Simulation summary

| crystal | symmetry | system | theory | remark | result |
|---|---|---|---|---|---|
| zinc blende gallium arsenide | - | Te–vacancy defect pair (Te(As)–V(As)), net spin 0 μB at charge +2 and 1 μB at charge +1 | r2SCAN + one-dimensional multiphonon theory with HSE06 coupling | one charge is never the lowest (negative U); one vibration describes it poorly; from an extrapolated curve; other routes probably dominate; such values missed their lab check badly, and real capture can be far faster | direct MPE electron capture cross section at 300 K (initial charge +2) 3.6e-14 cm² |
| amorphous oxide with a metal composition of In:Ga:Zn = 10:1:1 | - | In atom (bonded to 6 O; 3.81 Å from the defect) at an O vacancy (charge +2; the missing O was bonded to 2 In and 1 Zn; nearest metals Zn at 1.9 Å, In at 2.2 Å, In at 2.3 Å, In at 3.2 Å and In at 3.5 Å) | r2SCAN | such values missed their lab check, which had only other elements; a learned potential made the glass | C_Q (e²qQ/h) of ¹¹⁵In 200 MHz; η_Q 0.39 |
| *CH3CH(CH3)OH → *CH3CH(CH3)O + *H on CH2CHCH2*-precovered Rh(111), 3.0 CH2CHCH2* nm⁻² | - | 1.01 nm² cell | rev-vdW-DF2 | this method missed its lab check on clean surfaces' barriers | energy barrier for the surface reaction from the adsorbed initial state 0.70 eV |
| wurtzite gallium nitride | P63mc | Mo interstitial (Mo(i)), charge +2, spin 1, about Cs symmetry, nucleus: Ga with 4 N at 1.83 to 2.06 Å and 1 Mo at 2.43 Å, 2.43 Å from the atom with the most spin, mean of 2 alike | HSE06 | the isotropic part lacks core polarization | Fermi contact term for ⁶⁹Ga -30.5 MHz; ⁶⁹Ga anisotropic hyperfine parameter b (A∥ = a + 2b) 4.36 MHz |
| uncovered (110) surface of GeO2 with the rutile structure | - | ordered monolayer of the amine C4H11N (R-NH2 → RNH2*, R = butyl), 3.74 molecules per nm², 2 per cell | rev-vdW-DF2 | not checked against measurements; sensitive to the slab's thickness | grafting energy per molecule from the vapour onto the ungrafted surface (favourable when negative) -1.80 eV; area-normalised energy of reaction between the uncoated substrate and the vapour (negative when exothermic) -6.7 eV/nm² |
| amorphous GaZnO_x (Ga/Zn = 1/1) | - | O atom (neighbours Ga at 1.80 Å (which has 4 O), Zn at 1.91 Å (4 O), Zn at 1.91 Å (4 O); 3.32 Å from the defect) at an O vacancy (charge +2; the missing O was bonded to 1 Ga and 2 Zn; nearest metals Zn at 2.5 Å, Zn at 2.5 Å, Ga at 2.8 Å, Ga at 3.1 Å and Ga at 3.4 Å) | LAK on r2SCAN geometries | such values missed their lab check; a learned potential made the glass; includes a lasting rearrangement of the glass | ¹⁷O quadrupole coupling C_Q (eQV_zz/h) 4.64 MHz; η_Q 0.54 |
| alpha-quartz silica | P3221 | S–H defect pair (S(O)–H(i)), charge 0, spin 1/2, about C1 symmetry, nucleus: O with 2 Si at 1.61 Å, 2.57 Å from the atom with the most spin | HSE06 | this charge is never the stable one | PAW-sphere p spin population of the atom 0.013 electrons |
| substitutional nitrogen (N_O) near the interface in an amorphous Al2O3-on-InGa3Zn2O8 stack, both layers amorphous | - | 0.2 Å into the amorphous InGa3Zn2O8 from interface 1, at a site bonded to 1 Al + 1 Ga + 1 Zn | TASK | one site in one model; shallow levels aren't counted; a nearby site is lower; a lower state of another sort isn't counted; includes a wider rearrangement of the stack | stable charge state at the VBM of amorphous InGa3Zn2O8 4 e; stable defect charge for the Fermi level at the bottom of the conduction band of amorphous InGa3Zn2O8 -1 e |